DFT results

ωB97M-V/C-PCM//B3LYP-D4 run on the aqueous cleavage of the Ge-N bond of GeF3-NH2 (a cluster model of the oxidised surface of a nitride of Ge) by HF2⁻, 3 further explicit waters, etchant at 1 mol/L, associative path (remark: this method missed its lab check; another path, with a much lower barrier, may be taken instead) finished: largest free energy barrier at 25 °C measured from the reactants or any preceding minimum = 62.4 kJ/mol, log10(k_Eyring/s⁻¹) per bond at 25 °C with 1 mol/L etchant = 1.9
LDA on r²SCAN+rVV10 geometries run on Si substituting for Hf at the 180° domain wall on (010) in ferroelectric orthorhombic (Pca2_1) Hf0.5Zr0.5O2, tetragonal pattern maintained, polar layers aligned, layer-by-layer cation ordering along c, -1% biaxial strain orthogonal to the polar axis, defect charge q = 0, located at (0, 0, 0) of the non-polar parent cell, one defect per 53 Å² of wall, oxygen staying within its cation tetrahedron as the wall moves (remark: not checked against measurements; may be far too low, as this method favours a form midway through the step) finished: clean-wall barrier for an equal wall area = 0.025 eV
LAK on r²SCAN geometries run on a-In-Ga-O (cation ratio In:Ga = 1:5), Ga atom (bonded to 4 O at 1.81 to 1.84 Å), quenched structure 5, no defects (remark: such values missed their lab check; a learned potential made the glass) finished: gallium-71 quadrupolar coupling C_Q = 10.6 MHz
LAK on r²SCAN geometries run on a-Ga2O3, Ga atom (bonded to 4 O; 3.15 Å from the defect) at an O vacancy (charge +2; the missing O was bonded to 3 Ga; nearest metals Ga at 1.9 Å, Ga at 1.9 Å, Ga at 2.0 Å, Ga at 3.1 Å and Ga at 3.2 Å) (remark: such values missed their lab check; a learned potential made the glass) finished: gallium-71 quadrupolar coupling C_Q = 13.9 MHz